First-principles data

| Formula | Space group | Case | Theory | Remark | Highest-frequency Γ mode without LO–TO splitting [cm-1] |
|---|---|---|---|---|---|
| In3GaSe4 | P3m1 | - | MACE-MPA-0+D3(BJ) (machine-learned potential) | without LO-TO splitting | 253 |
| SiSn | P6$_{3}$mc | +1% uniaxial strain along [1-100] | DFT-PBEsol | without LO-TO splitting | 340 |